First-principles data

- HfSnO4 (P2/c), (001) surface, 10.6 Å film: GGA-PBE electron affinity 3.76 eV